Simulation summary

[HSE06 on r2SCAN geometries] a-InGaZnO4, O atom (bonded to 1 In and 2 Ga; to 2 Ga and 1 Zn without the defect; 3.87 Å from the defect) at interstitial H (charge -1; as a hydroxyl; nearest metals Zn at 2.2 Å, Ga at 2.4 Å, Ga at 2.6 Å, In at 2.7 Å and Ga at 3.1 Å) (remark: such values missed their lab check; a learned potential made the glass; the structure isn't a minimum in HSE06; metals trap two of the electrons, and in HSE06 such forms are almost never as stable as charge +1; includes a lasting rearrangement of the glass): nuclear quadrupole coupling constant C_Q of ¹⁷O = 4.09 MHz
[ωB97X-D3(BJ)] gaseous As(SH)2⁺, singlet, cation of: bis(sulfanyl)arsenic: q_Hirshfeld(As) = 0.49 e, Hirshfeld charge per sulfanyl ligand = 0.25 e
[DFT-HSE06] 4H-CSi, substitutional oxygen impurity at the carbon site neighboring the oxygen interstitial, 4H, charge state +1, S = 1/2, hexagonal C site, approximately Cs symmetry (remark: this charge is never the stable one): total net spin on carbon atoms = 0.21 electrons, total net spin on oxygen atoms = 0.12 electrons, total net spin on silicon atoms = 0.68 electrons
[PBEsol + dilute-defect thermodynamics] orthorhombic SiZr [Cmcm], off-center Si on the Zr site (remark: not checked against measurements): effective defect formation energy in the stoichiometric compound at low temperature = 2.92 eV
[r2SCAN-D4//ωB97X-D3(BJ)] ion-pair production in the gas phase (e + Co(SiH3)(CO)2 → CO⁺ + Co(SiH3)(CO)⁻ + e) (remark: not checked against measurements; a ground state's spin is unsure): 0 K thermochemical limit for the reaction = 13.36 eV
[RPBE//r2SCAN+rVV10] clean CoO(100) surface, reaction Co* + SiCl4(g) → [1 Si in Co's place, with 2 Cl adsorbed]* + CoCl2(g) at a top Co atom (originally bonded to 5 O), periodic surface cell, 1.42 nm² in area (remark: not checked against measurements): reaction energy of the conversion = -1.59 eV
[RPBE] junction of one Al-terminated and one Al2-terminated θ-CuAl2(110) electrode separated by a layer of Cl with an areal density of 8.2 atoms nm⁻², lower layer first, close-packed rows parallel (remark: the same calculation in r2SCAN missed its lab check; an idealized interface; a small or negative work is unsure): minimum work of separation = -0.03 J/m²
[CCSD(T)//ωB97X-D3(BJ)] CF2Br⁺ + CF2Br + 2e⁻ channel in electron ionization of gaseous CF2BrCF2Br, parent molecule: 1,2-dibromotetrafluoroethane: 0 K thermochemical limit for the reaction = 12.16 eV